Simulation summary

formula	space group	case	theory	remark	lowest Γ-point phonon frequency excluding acoustic modes (imaginary reported as negative) [cm-1]
AgAu5P	P4/mmm	-	r2SCAN	-	49.29
Ti3Si2O	C2/m	-	HSE06	-	-127.2
CaFeRhP2 (calcium iron rhodium phosphide)	I-4m2	-	MACE-MPA-0 (machine-learned potential)	-	140.0
Ti3Te2Se	R32	-	PET-OMat-S (machine-learned potential)	-	112.6
Ba2ZnO3 (barium zinc oxide)	P-3m1	-	rigid-ion Morse (force field)	doubtful: it relaxed to a cell whose proportions differ from the given one's by over 8%	-103.3
intermetallic Fe5PtPdNi3	Amm2	-	PET-OMat-S (machine-learned potential)	-	94.40
HgMg2S2Te	Cm	-	PET-MAD-S 1.6 (machine-learned potential)	-	32.75
rock salt indium nitride	Fm-3m	biaxially strained by -1.6% in the (001) plane	PBEsol	-	207.7
Mo3S4Se2	Cm	-	PET-MAD-S 1.6+D3(BJ) (machine-learned potential)	-	110.5
Zr3Pd2PtIn3	P-62m	-	MACE-MPA-0 (machine-learned potential)	-	67.13
WNi2Si2 (tungsten nickel silicide)	I4/mmm	-	PBEsol	-	124.7
MoCo3Si4	R3	-	MACE-MPA-0 (machine-learned potential)	-	149.4
KAuBa2Sb2	P-6m2	-	SevenNet-l3i5 (machine-learned potential)	-	-43.74
MoCoGaC (molybdenum cobalt gallium carbide)	P-3m1	-	PET-OMat-S (machine-learned potential)	-	71.78
TiAg2BaTeS2Se	P1	-	SevenNet-l3i5 (machine-learned potential)	-	22.85
AgSbS16F6	C2/c	under 1 GPa pressure	HSE06+D3(BJ)	-	28.41
Gd2Ag2In	P4/mbm	-	PBEsol	-	46.53
NbCr3C4 (niobium chromium carbide)	Pm-3m	-	PET-OMat-S (machine-learned potential)	-	-80.89
Co2NiSi2	R3m	-	PET-OMat-S (machine-learned potential)	-	168.2
intermetallic Rh2Pt7	Fmmm	-	r2SCAN	-	99.67
intermetallic CaGdIrPt	Amm2	-	MACE-MPA-0 (machine-learned potential)	-	69.33
Cu2MoO4	C2/c	-	PET-OMat-S+D3(BJ) (machine-learned potential)	-	50.45
HfPd2O6	P-31m	-	PBEsol	-	163.0
intermetallic MoAgPt	Cmmm	-	PET-OMat-S (machine-learned potential)	-	-84.76